First-principles data

compound, system, method, remark, result
methyl-functionalized amorphous SiO2 (model of SiOCH) with 2.8 Si-CH3/nm² and 1.4 OH/nm², "inhibitor layer of dichlorodimethylsilane (bound by SiMe2Cl2 + H* → SiC2H6Cl* + HCl), 1.45 nm² cell", HSE06-D3(BJ)//r2SCAN+rVV10, r2SCAN+rVV10 missed its lab check on layers' densities and losses; another form might fill its gaps; one patch of a glass that a learned potential made; the slab may have a lower form; this layer may not form, reaction energy per additional molecule on increasing the coverage from 0 to 0.7 nm⁻² -0.50 eV; reaction energy per additional molecule on increasing the coverage from 0.7 to 1.4 nm⁻² 0.73 eV
a-InGaZnO4 (cooling rate 270 K/ps), "Ga atom (neighbours O at 1.82, 1.84, 1.87 and 1.94 Å; nearest metal Zn at 3.15 Å), defect-free, quenched sample 7", LAK ΔSCF on r2SCAN geometries, not checked against measurements; a learned potential made the glass, Ga 2p binding energy relative to the average for gallium in the defect-free film 0.04 eV
clean Ru(0001) surface, "reaction ethanedithiol → C2H5S2* + H* (by C-H scission; ethanedithiol = 1,2-ethanedithiol), 1.01 nm² cell", RPBE//r2SCAN+rVV10, not checked against measurements, "ΔE_rxn (separated reactants → adsorbed products, surface annealed) -1.32 eV"